Simulation summary

third intermediate (INT3) in the aqueous H2SO4 cleavage of the Zr-O bond of Zr(OH)3-OZr(OH)3, a cluster model of ZrO2, 3 further explicit waters, etchant at 1 mol/L, its parts already together, a path on which the metal first binds the new group; at this point: with the bond whole and a new group other than water on the metal by B3LYP-D4/C-PCM => Zr–O distance to the leaving group 2.517 Å